r2SCAN meta-GGA predicts that zinc-blende GaSb has a lattice thermal conductivity along the most conductive direction at 300 K (BTE, r2SCAN) of 37.98 W/m-K.
r2SCAN+rVV10 gives chalcopyrite CdSnP2 (I-42d) a lattice thermal conductivity along the most conductive direction at 300 K (BTE, r2SCAN) of 16.78 W/m-K.
r2SCAN meta-GGA gives trigonal YSc2N3 (P-3m1, No. 164) a lattice thermal conductivity along the most conductive direction at 300 K (BTE, r2SCAN) of 16.41 W/m-K, a mean κ_lat at 300 K with no phonon–isotope scattering (r2SCAN phonon BTE) of 15.89 W/m-K, a four-phonon contribution to the total scattering rate of heat-carrying phonons at 300 K (BTE, r2SCAN) of 5.5 %, a phonon mean-free-path at a normalised accumulated thermal conductivity of 0.5 at 300 K (Peierls–Boltzmann equation, r²SCAN) of 39.7 nm, a BTE-calculated LTC along the a axis at 300 K using r2SCAN of 16.41 W/m-K and a b-axis κl at T = 300 K obtained by solving the BTE with the r²SCAN functional of 16.41 W/m-K.
r2SCAN meta-GGA gives CdZn3Se4 (P-43m) a lattice thermal conductivity along the most conductive direction at 300 K (BTE, r2SCAN) of 8.34 W/m-K.
r2SCAN meta-GGA gives Na4TeO5 (P-1) a lattice thermal conductivity along the most conductive direction at 300 K (BTE, r2SCAN) of 1.42 W/m-K.
r2SCAN meta-GGA gives triclinic Hf3SnO8 (P1, No. 1) (temperature: 300) a lattice thermal conductivity along the most conductive direction at 300 K (BTE, r2SCAN) of 7.42 W/m-K, a mean κ_lat at 300 K with no phonon–isotope scattering (r2SCAN phonon BTE) of 6.84 W/m-K, a four-phonon contribution to the total scattering rate of heat-carrying phonons at 300 K (BTE, r2SCAN) of 4.5 %, a phonon mean-free-path at a normalised accumulated thermal conductivity of 0.5 at 300 K (Peierls–Boltzmann equation, r²SCAN) of 42.7 nm, a BTE-calculated LTC along the a axis at 300 K using r2SCAN of 7.18 W/m-K and a b-axis κl at T = 300 K obtained by solving the BTE with the r²SCAN functional of 7.41 W/m-K.
r2SCAN meta-GGA gives monoclinic DyTiO3Cl (C2/m, No. 12) a lattice thermal conductivity along the most conductive direction at 300 K (BTE, r2SCAN) of 5.65 W/m-K.
r2SCAN meta-GGA gives orthorhombic CdSnAsP (I2_12_12_1, No. 24) a lattice thermal conductivity along the most conductive direction at 300 K (BTE, r2SCAN) of 11.60 W/m-K.
r2SCAN meta-GGA gives tetragonal Au4SiO4 (P4_2/n, No. 86) a lattice thermal conductivity along the most conductive direction at 300 K (BTE, r2SCAN) of 3.33 W/m-K.
r2SCAN meta-GGA gives rhombohedral BaMg2(PO4)2 (R-3, No. 148) a lattice thermal conductivity along the most conductive direction at 300 K (BTE, r2SCAN) of 5.86 W/m-K.
r2SCAN meta-GGA predicts that cubic CaMg3O4 (Pm-3m, No. 221) has a lattice thermal conductivity along the most conductive direction at 300 K (BTE, r2SCAN) of 13.44 W/m-K.
r2SCAN meta-GGA predicts that monoclinic RbAgHfTe3 (P2_1/m, No. 11) has a lattice thermal conductivity along the most conductive direction at 300 K (BTE, r2SCAN) of 1.44 W/m-K.
r2SCAN meta-GGA gives orthorhombic RuSi2 (Cmce, No. 64) a lattice thermal conductivity along the most conductive direction at 300 K (BTE, r2SCAN) of 21.37 W/m-K.
r2SCAN meta-GGA gives trigonal MgCd7O8 (P3m1, No. 156) a lattice thermal conductivity along the most conductive direction at 300 K (BTE, r2SCAN) of 7.92 W/m-K.
r2SCAN meta-GGA predicts that tetragonal CdZn4Se5 (I-4m2, No. 119) has a lattice thermal conductivity along the most conductive direction at 300 K (BTE, r2SCAN) of 8.60 W/m-K.
r2SCAN meta-GGA predicts that AgCoF6 (P-1) (temperature: 300) (remark: without scattering by spins) has a lattice thermal conductivity along the most conductive direction at 300 K (BTE, r2SCAN) of 5.45 W/m-K, a mean κ_lat at 300 K with no phonon–isotope scattering (r2SCAN phonon BTE) of 4.01 W/m-K, a BTE-calculated LTC along the a axis at 300 K using r2SCAN of 4.18 W/m-K, a b-axis κl at T = 300 K obtained by solving the BTE with the r²SCAN functional of 3.24 W/m-K and a lattice thermal conductivity along [001] at 300 K obtained by solving the BTE with r2SCAN force constants of 5.43 W/m-K.